Calculated properties

The neutral point defect Pd_Se in Pd₈Zn₂Se (P4/mmm) (44-atom cell, from the pure elements) was studied in r2SCAN meta-GGA, where its formation energy equals 2.44 eV.
Within r2SCAN meta-GGA, a (001)-oriented surface of ScAu₈Ga₂ (C2/m) (19.4 Å film) is found to have a work function of 4.38 eV.
A (100)-oriented surface of TiMoVO₆ (P4₂nm) (7.0 Å film) was studied in HSE06 hybrid DFT, where its largest spin moment on one atom equals 1.605 μB.
Fe₄Pt₅ (I4/mmm) was studied in PET-OMat-S (machine-learned potential), where its shear modulus (Hill average) equals 70.00 GPa, its Young's modulus (Hill average) equals 187.3 GPa, its elastic constant C11 equals 296.3 GPa, its elastic constant C12 equals 130.6 GPa, its elastic constant C13 equals 158.4 GPa and its elastic constant C33 equals 247.2 GPa.
Within r²SCAN+rVV10, a (110)-oriented surface of Ti₂TaNi (P4/mmm) (8.4 Å film) is found to have a density of states within about 0.2 eV of the Fermi level of 1.145 states/eV per atom.
A (010)-oriented surface of Au₃GaSn (P2₁/m) (4.2 Å film) was studied in r²SCAN+SOC, where its work function equals 4.52 eV.
A freestanding sheet of Ca₂HgBr₆ (C2/m) (2 layers) was studied in r²SCAN+D3(BJ), where its electron affinity equals 4.85 eV.
Experiment gives GeTe2 (amorphous) an optical gap of 0.85 eV (film, as-deposited, 100 nm thick, Tauc plot). Within HSE06 hybrid DFT, the (110) surface of GeTe2 (I-42d) (16.4 Å film) is found to have a calculated band gap of 0.52 eV.
A freestanding sheet of SbAsTe₃ (C2/m) (1 layer) was studied in PET-OMAD-S (machine-learned potential) (remark: doubtful: it includes the strain energy of another functional's geometry), where its formation energy equals 0.01 eV per atom.
Within r2SCAN meta-GGA, the point defect Cd_Pd in Y₂CoPdC (P4/mmm) (1 in 6) is found to have a substitution energy of 0.88 eV.
Within SevenNet-l3i5 (machine-learned potential), a (001)-oriented surface of V₈Mo₄Cr (C2/m) (9.1 Å film) is found to have a surface energy of 3.12 J/m².
Mo substituting for Sb in Ba2DySbO6 (Fm-3m) (1 in 4) was studied in DFT (PBEsol), where its lattice constant a equals 8.397 Å, its mean distance from the doped site to its 6 nearest neighbours equals 1.961 Å and its change in volume per atom equals -0.506 %.
HfTi3Nb2N6 (P4/mmm) was studied in r²SCAN+SOC, where its density of states within about 0.4 eV of the Fermi level equals 0.406 states/eV per atom.
Within PET-MAD-S 1.6 (machine-learned potential), a (112̄0)-oriented surface of Cs₅CuSb₂ (R3̄m) (15.9 Å film) is found to have a surface energy of 0.26 J/m².
Within DFT-LDA, Ba₂Sn₃S₈ (C2/m) is found to have a calculated widest gap near the Fermi level of 0.863 eV and a calculated gap between filled and empty levels of 0.863 eV.
Rh₂Ni₂Cu₃ (C2/m) was studied in DFT (PBEsol), where its net magnetic moment equals 0.34 μB per atom.
Within DFT (PBEsol), a (112̄0)-oriented surface of BiInO₃ (R3c) (11.7 Å film) is found to have a calculated smallest direct gap of 2.252 eV.
Cd2Hg2SSe3 (Amm2) was studied in r2SCAN meta-GGA (remark: doubtful: the gap is so narrow that the bands may be inverted), where its mean electron effective mass equals 0.03 electron masses.
Within mBEEF, a (112̄0)-oriented surface of ordered In₀.₅Al₀.₅P₀.₅Sb₀.₅ (P3m1) (10.6 Å film) is found to have an ionization potential of 5.11 eV.
RhPt₂Zn (R3̄m) was studied in MACE-MPA-0 (machine-learned potential), where its bulk modulus equals 216 GPa.
Within HSE06 hybrid DFT, a (112̄0)-oriented surface of GdCd₂ (P6/mmm) (4.9 Å film) is found to have a calculated band gap of 0.00 eV.
Within BEEF-vdW, a (010)-oriented surface of Sr₂Ir₂CuSi₃ (Amm2) (10.5 Å film) is found to have a density of states within about 0.2 eV of the Fermi level of 0.588 states/eV per atom.
Within PET-OMat-S (machine-learned potential), the point defect Sr_Ca (next to 12 Au and 2 Ca) in Ca₂Au₃Bi (P6/mmm) (1 in 12) is found to have a substitution energy of -0.16 eV.
Within r²SCAN+SOC, the neutral point defect Vac_Hf (next to 4 Cu and 9 Hf) in Hf₄RhCu (P4/mmm) (24-atom cell) is found to have a density of states within about 0.4 eV of the Fermi level of 0.831 states/eV per atom.
Within DFT (PBEsol), the neutral point defect Vac_P in ZrCo₄P₂ (P4₂/mnm) (28-atom cell, from the pure elements) is found to have a formation energy of 4.18 eV.
Within GFN1-xTB (tight binding), Nb substituting for Mo in TaWMo2Se8 (Imm2) (1 in 4) is found to have a density of states within about 0.4 eV of the Fermi level of 0.530 states/eV per atom.
Ta substituting for Hf in CuBiHfS4 (Imma) (1 in 4) was studied in DFT (PBEsol) (remark: doubtful), where its net spin moment of the cell equals 0.103 μB and its largest spin moment on one atom equals 0.044 μB.
Within HSE06 hybrid DFT, the (11-20) surface of BaTlSb (P63mc) (9.7 Å film) is found to have a calculated band gap of 1.12 eV.
The neutral point defect Vac_Ba in BaMgCuAs₂ (I4̄m2) (25-atom cell, from the pure elements) was studied in DFT (PBEsol), where its formation energy equals 4.09 eV.
Within DFT-LDA, the point defect Hf_Ca (next to 3 Ca, 1 Mg and 12 Pd) in Ca₃MgPd₈ (R3m) (1 in 12) is found to have a density of states within about 0.4 eV of the Fermi level of 0.622 states/eV per atom.
A neutral Ga vacancy in Ag4GaSn (C2/m) (24-atom cell) was studied in DFT-LDA, where its density of states within about 0.4 eV of the Fermi level equals 0.307 states/eV per atom.
A (100)-oriented surface of Sr₂Cu₂Zn (Immm) (4.2 Å film) was studied in PET-OMat-S (machine-learned potential), where its surface energy equals 0.54 J/m².